* Ti2Co2Al (P4/mbm), (100) surface, 10.1 Å film: r2SCAN average DOS within approximately ±0.2 eV of the Fermi level 0.664 states/eV per atom
* VIrCuGa, (110)-oriented film, approximately 10 Å thick, with Mn on the outermost Cu sites: r2SCAN average DOS within approximately ±0.2 eV of the Fermi level 0.356 states/eV per atom, spin polarization near E$_F$ -24.55 %, largest single-site spin moment (m$_{max}$) 4.186 Bohr magnetons
* GeBiTe3 (P21/m): LDA average DOS within approximately ±0.2 eV of the Fermi level 0.527 states/eV per atom
* Au$_3$Ag (I4/mmm), (100) slab, 6.1-Å-thick slab: HISS average DOS within approximately ±0.2 eV of the Fermi level 0.214 states/eV per atom